[HSE06 hybrid DFT] BeZn3TeS3 (Ima2): median of the energy distribution of optical transitions = 6.816 eV
[HSE06 hybrid DFT] BaFe₂As₄O₁₄ (C2/c, #15), cell parameters taken from BaFe₂P₄O₁₄: max. atomic spin moment m_s = 4.196 μB
[DFT (PBEsol)] YbPt₅ (Cm, #8), +1% (001) biaxial strain: volume per atom = 17.1 Å3/atom
[MACE-MPA-0 (machine-learned potential)] ZrCrGe (I4/mmm, #139) (remark: not the ground state): lowest ω_opt(Γ) (< 0 if imaginary) = -39.92 cm⁻¹